Calculated properties

We ran r2SCAN+SOC on Ti3Pd3Pt2 in Pmmm and found that its magnetic anisotropy constant is 0.33 MJ/m³ and its magnetic anisotropy energy is 0.084 meV per magnetic atom. We ran r2SCAN+SOC on MnCrGeO6 in P42nm and found that its magnetic anisotropy constant is 0.084 MJ/m³ and its magnetic anisotropy energy is 0.022 meV per magnetic atom. We ran r2SCAN+SOC on VCoNi in Cmcm and found that its magnetic anisotropy constant is 0.041 MJ/m³ and its magnetic anisotropy energy is 0.0087 meV per magnetic atom. When Ba2FeO3Br in P4/nmm is calculated with r2SCAN+SOC, the magnetic anisotropy constant is -0.11 MJ/m³ and the magnetic anisotropy energy is -0.091 meV per magnetic atom.